| formula | symmetry | case | method | remark | E_form [eV/atom] |
|---|---|---|---|---|---|
| CaPdF5 | Immm | - | DFT (r2SCAN) | - | -2.62 |
| PdCu2Si | I4/mmm | - | PET-OMat-S (machine-learned potential) | - | -0.22 |
| ScMn2Ga5 | I4/mmm | FM | TM | doubtful: it includes the strain energy of another functional's geometry | -0.43 |
| Al5NPAs3 | R3m | - | hybrid DFT (HSE06) | - | -0.56 |
| Sn3PtS3Se5 | P3m1 | - | r²SCAN+rVV10 | - | -0.46 |
| Ba2Ca2Cd2AsPBi2 | Cm | - | SOGGA | - | -0.83 |
| InB3P4 | P3m1 | - | SOGGA | doubtful: it includes the strain energy of another functional's geometry | -0.13 |
| GeSnC | P-3m1 | - | r²SCAN+rVV10 | - | 0.57 |
| Hf3SnO2 | C2/m | - | r²SCAN+D3(BJ) | doubtful: it includes the strain energy of another functional's geometry | -1.65 |
| AgBiTe2 | R3m | - | r²SCAN+rVV10 | - | 0.00 |
| UAsS | I4/mmm | - | SevenNet-l3i5 (machine-learned potential) | - | -1.13 |
| Pd8Pb2Bi | C2/m | - | optB88-vdW | doubtful: it includes the strain energy of another functional's geometry | -0.21 |
| Zn5In2Se8 | I-4m2 | - | SevenNet-0 (machine-learned potential) | - | -0.66 |
| InGaPSb | P-4m2 | - | DFT (PBEsol) | - | -0.12 |
| WMoPt2 | Cmmm | - | BLYP | - | -0.20 |
| NbMo2SiN2 | P4mm | - | DFT (PBEsol) | - | -0.33 |